Calculated properties

polar orthorhombic HfO2 (#29), Si–N defect pair (Si_Hf–N_O), charge 0, spin 1/2, on the O site with 3 Hf at a mean 2.10 Å, about C1 symmetry, nucleus: Hf with 6 O at 2.11 to 2.29 Å and 1 N at 2.29 Å, 2.29 Å from the atom with the most spin by HSE06 (remark: this charge is never the stable one; the electron may be partly the host's own; the isotropic part lacks core polarization) → Hf-177 isotropic HFCC -23.1 MHz, axial part (A∥ − A_iso)/2 of the ¹⁷⁷Hf hyperfine tensor -0.63 MHz